| formula | symmetry | system | method | result |
|---|---|---|---|---|
| hexagonal lutetium tantalum boride (LuTa₂B₆) | P6/mmm | - | DFT (r2SCAN) | ρ 11.62 g cm⁻³; D(EF) 0.20 per eV per atom |
| orthorhombic IrSbTe | Pca2₁ | start: r²SCAN | G0W0 from r2SCAN | minimum direct G0W0 band gap (r2SCAN starting point) 1.33 eV; smallest vertical gap minus band gap by single-shot GW on r2SCAN orbitals 0.42 eV |